First-principles data

La4FeRu3As4O4 (P-42m, no. 111) by r2SCAN -> magnetization M 0.08 Bohr magnetons per atom
La4BiSe2S (Imma, no. 74) by r²SCAN+rVV10 -> wavelength of the reflectance dip 670 nm, reflectance R(λ_dip) 17 %
Ca2ScZn3 (Cmmm) by r2SCAN -> ⟨V_Bader⟩(Ca) 15.0 Å3, ⟨V_Bader⟩(Sc) 13.3 Å3, ⟨V_Bader⟩(Zn) 29.8 Å3
Cs3Na2SnP3 (Cmce, no. 64) by r²SCAN+rVV10 shifted to the HSE06 gap -> RI (long-wavelength limit) 2.51, electronic dielectric constant 6.32, real refractive index (589 nm) 3.02, long-wavelength refractive-index anisotropy 0.101, birefringence at a wavelength of 589 nm 0.275, direct optical absorption onset E_onset at 1 μm⁻¹ 2.11 eV
C9H11Cd2NO13 (P-1, no. 2) by r²SCAN+rVV10 -> cell volume per atom 9.4 A^3/atom
Y2In5Sn (Pbam, no. 55) by r2SCAN -> D(E_F) 0.34 per eV per atom
HfNb2Mo3 (P4/mmm, no. 123) by r2SCAN -> reflectivity at 450 nm 52 %, reflectivity at 550 nm 53 %, reflectivity at 633 nm 57 %, reflectivity at 650 nm 58 %
KCaNpCl6 (P-31c, no. 163) by r²SCAN+U -> μ_0M_s 0.16 T
Li3Mg2NpS6 (C2/m, no. 12) by r2SCAN -> Np 6d orbital occupancy per atom 2.7, Np 5f orbital occupancy per atom 3.9, occupied Np 5f band centre relative to the VBM -1.01 eV, S 3p orbital occupancy per atom 4.9, occupied S 3p band centre relative to the VBM -2.08 eV
PbCuInCl6 (P-31c, no. 163) by r²SCAN+rVV10 -> E_hull 52 meV per atom, atomization energy per atom 3.20 eV/atom, density 4.39 g cm⁻³, ΔH_f (incl. SOC) -1.192 eV/atom
CaMn4Se8 (R-3m, no. 166) by r2SCAN -> mean Bader effective charge Q_B of Ca 1.51 e, mean Bader effective charge Q_B of Mn 1.20 e, mean Bader effective charge Q_B of Se -0.79 e
KSrP (Pnma) by r²SCAN+rVV10 -> ⟨V_Bader⟩(K) 23.3 Å3, ⟨V_Bader⟩(Sr) 23.8 Å3, ⟨V_Bader⟩(P) 53.4 Å3